First-principles data

We ran PBEsol on HSE06 geometries on Cu_C in C (space group Fd-3m) (charge -1, spin 1, about C2v symmetry, nucleus: C with 4 C at 1.53 to 1.55 Å, 3.93 Å from the atom with the most spin, mean of 2 alike) and found that its carbon-13 contact hyperfine coupling is 13.1 MHz, its anisotropic ¹³C HFC A_aniso (A∥ = A_iso + 2A_aniso) is 1.90 MHz and its Voronoi atomic spin population ρ is 0.029 electrons. When a 5-layer stack of WS2 in AbA BcB AbA BcB CaC stacking (stacking listed bottom to top, anions in uppercase) is calculated with optB86b-vdW (remark: not checked against measurements), the valence-band maximum (VBM) vs. vacuum above the slab is -5.401 eV and the conduction band minimum relative to the top vacuum level is -4.289 eV.